First-principles data

Calculations on RbAl(NH<sub>2</sub>)<sub>4</sub> [P4/n] with r2SCAN+rVV10 yield a maximum phonon wavenumber of 3553 cm-1, an average phonon frequency of 1109 cm-1, a Debye temperature θ<sub>D</sub> from the average phonon frequency of 2128 K, a maximum phonon gap width Δω<sub>max</sub> of 1831 cm-1, a ZPVE of 206.3 meV/atom and a specific heat at constant volume at 298 K of 1.00 J/g·K.
With r2SCAN+rVV10, we obtain for BaZn<sub>2</sub>As<sub>2</sub> [Fddd] a phonon free energy at 50 K of 23 meV/atom, a phonon free energy at 100 K of 17 meV/atom, a phonon free energy at 200 K of -8 meV/atom, a phonon free energy at 298 K of -44 meV/atom, a phonon free energy at 600 K of -199 meV/atom and a phonon free energy at 1000 K of -465 meV/atom.
Calculations on L21 ScNi<sub>2</sub>Al with r²SCAN yield a phonon free energy at 50 K of 37 meV/atom, a phonon free energy at 100 K of 35 meV/atom, a phonon free energy at 200 K of 20 meV/atom, a phonon free energy at 298 K of -5 meV/atom, a phonon free energy at 600 K of -124 meV/atom and a phonon free energy at 1000 K of -341 meV/atom.
With HSE06 + spin-orbit coupling, we obtain for ordered Hg<sub>0.5</sub>Zn<sub>0.5</sub>Se [Pmn2<sub>1</sub>] an intrinsic a-axis thermopower at 600 K of -297 uV/K, an intrinsic a-axis thermopower at 900 K of -229 uV/K, an intrinsic Seebeck coefficient along the b axis at 600 K of -635 uV/K, an intrinsic Seebeck coefficient along the b axis at 900 K of -439 uV/K, a Seebeck coefficient along c at zero doping and T = 600 K of -625 uV/K and a Seebeck coefficient along c at zero doping and T = 900 K of -416 uV/K.
With HSE06 + spin-orbit coupling, we obtain for BiInS<sub>3</sub> [P2<sub>1</sub>/m] an electrical conductivity per relaxation time σ/τ of the undoped material at 900 K of 0.0020 ×10¹⁸ per Ω m s.
Calculations on wurtzite-stannite Cu<sub>2</sub>CdSiSe<sub>4</sub> with r²SCAN yield a temperature coefficient of the valence band edge at room temperature (fixed lattice) of -0.01 meV/K, a zero-point renormalization of the valence band maximum at fixed lattice parameters of 16 meV and a VBM renormalization at room temperature without thermal expansion of 10 meV.
With r2SCAN+U, we obtain for TiV<sub>2</sub>O<sub>4</sub> [Fd-3m] a Ti RMS displacement per axis at 0 K of 0.038 Å, a V RMS displacement per axis at 0 K of 0.039 Å and an O RMS displacement per axis at 0 K of 0.055 Å.
Calculations on BaVF<sub>7</sub> [P2<sub>1</sub>/m] with r²SCAN yield a highest polar LO phonon frequency of 716 cm-1.
Calculations on La<sub>3</sub>BeCrS<sub>7</sub> [P6<sub>3</sub>] with r²SCAN (remark: without LO-TO splitting) yield a maximum zone-center phonon frequency (no LO-TO splitting) of 528 cm-1.
With r²SCAN, we obtain for MgGaF6 [Fm-3m] an average phonon frequency of 258 cm-1, a Debye temperature θ<sub>D</sub> from the average phonon frequency of 495 K, a maximum phonon gap width Δω<sub>max</sub> of 122 cm-1, a ZPVE of 48.0 meV/atom and a specific heat at constant volume at 298 K of 0.819 J/g·K.
Calculations on BaGa2SiSe6 [P1] (at 300 K) with r2SCAN+rVV10 yield a force from third-order IFCs as % of that from second-order IFCs at classical thermal displacements of 17, a percentage share of four-phonon interactions in the scattering of heat-conducting phonons of 12 and an off-diagonal contribution to lattice thermal conductivity in percent of 11.
With r²SCAN, we obtain for Ca2CuO3 [Immm] a Ca RMS displacement per axis at 298 K of 0.074 Å, a Cu RMS displacement per axis at 298 K of 0.067 Å and an O RMS displacement per axis at 298 K of 0.082 Å.